DFT results

1. ScVNi2Sn2 (R3m): derived from AMSET without the carriers' screening of phonons (r2SCAN's bands fitted to HSE06's, with spin-orbit coupling), and from the phonons' Boltzmann equation (r2SCAN) peak p-type ZT at 600 K with the lattice thermal conductivity scaled from 300 K 0.555
2. CdGa4As4S (R3m): derived from AMSET without the carriers' screening of phonons (r2SCAN's bands fitted to HSE06's, with spin-orbit coupling), and from the phonons' Boltzmann equation (r2SCAN+rVV10) peak p-type ZT at 600 K with the lattice thermal conductivity scaled from 300 K 0.091
3. orthorhombic Cu2CdSiSe2S2 (Pmn21), temperature: 600, bands: hse06, carriers: holes, doping: 19: derived from AMSET without the carriers' screening of phonons (r2SCAN's bands fitted to HSE06's, with spin-orbit coupling), and from the phonons' Boltzmann equation (r2SCAN) peak p-type ZT at 600 K with the lattice thermal conductivity scaled from 300 K 0.43
4. orthorhombic RbGe3As3 (Pnma): derived from AMSET without the carriers' screening of phonons (r2SCAN's bands fitted to HSE06's, with spin-orbit coupling), and from the phonons' Boltzmann equation (r2SCAN) peak p-type ZT at 600 K with the lattice thermal conductivity scaled from 300 K 0.402
5. tetragonal Sr3ZnON2 (P4/mmm): derived from AMSET without the carriers' screening of phonons (r2SCAN's bands fitted to HSE06's, with spin-orbit coupling), and from the phonons' Boltzmann equation (r2SCAN) peak p-type ZT at 600 K with the lattice thermal conductivity scaled from 300 K 0.0811
6. rhombohedral MgZnTeS (R3m): derived from AMSET without the carriers' screening of phonons (r2SCAN's bands fitted to HSE06's, with spin-orbit coupling), and from the phonons' Boltzmann equation (r2SCAN+rVV10) peak p-type ZT at 600 K with the lattice thermal conductivity scaled from 300 K 0.061
7. orthorhombic NaAs (P212121): derived from AMSET without the carriers' screening of phonons (r2SCAN's bands fitted to HSE06's, with spin-orbit coupling), and from the phonons' Boltzmann equation (r2SCAN) peak p-type ZT at 600 K with the lattice thermal conductivity scaled from 300 K 0.372
8. orthorhombic ordered Hg0.25Zn0.75Se (Pmn21): derived from AMSET without the carriers' screening of phonons (r2SCAN's bands fitted to HSE06's, with spin-orbit coupling), and from the phonons' Boltzmann equation (r2SCAN+rVV10) peak p-type ZT at 600 K with the lattice thermal conductivity scaled from 300 K 0.262
9. orthorhombic ZnSnN2 (Pna21): derived from AMSET without the carriers' screening of phonons (r2SCAN's bands fitted to HSE06's, with spin-orbit coupling), and from the phonons' Boltzmann equation (r2SCAN+rVV10) peak p-type ZT at 600 K with the lattice thermal conductivity scaled from 300 K 0.0448
10. trigonal HfSe2 (P-3m1): derived from AMSET without the carriers' screening of phonons (r2SCAN's bands fitted to HSE06's, with spin-orbit coupling), and from the phonons' Boltzmann equation (r2SCAN+rVV10) peak p-type ZT at 600 K with the lattice thermal conductivity scaled from 300 K 0.112
11. monoclinic NaP2 (C2/m): derived from AMSET without the carriers' screening of phonons (r2SCAN's bands fitted to HSE06's, with spin-orbit coupling), and from the phonons' Boltzmann equation (r2SCAN) peak p-type ZT at 600 K with the lattice thermal conductivity scaled from 300 K 0.195
12. stannite CuZn2GaSe4: derived from AMSET without the carriers' screening of phonons (r2SCAN's bands fitted to HSE06's, with spin-orbit coupling), and from the phonons' Boltzmann equation (r2SCAN) peak p-type ZT at 600 K with the lattice thermal conductivity scaled from 300 K 0.181
13. AgAlSnSe4 (I-4): derived from AMSET without the carriers' screening of phonons (r2SCAN's bands fitted to HSE06's, with spin-orbit coupling), and from the phonons' Boltzmann equation (r2SCAN) peak p-type ZT at 600 K with the lattice thermal conductivity scaled from 300 K 0.379
14. Ag2AlBS4 (I-4): derived from AMSET without the carriers' screening of phonons (r2SCAN's bands fitted to HSE06's, with spin-orbit coupling), and from the phonons' Boltzmann equation (r2SCAN) peak p-type ZT at 600 K with the lattice thermal conductivity scaled from 300 K 0.691
15. orthorhombic InS: derived from AMSET without the carriers' screening of phonons (r2SCAN's bands fitted to HSE06's, with spin-orbit coupling), and from the phonons' Boltzmann equation (r2SCAN+rVV10) peak p-type ZT at 600 K with the lattice thermal conductivity scaled from 300 K 0.139
16. Mg2NbN3 (C2/c): derived from AMSET without the carriers' screening of phonons (r2SCAN's bands fitted to HSE06's, with spin-orbit coupling), and from the phonons' Boltzmann equation (r2SCAN) peak p-type ZT at 600 K with the lattice thermal conductivity scaled from 300 K 0.0167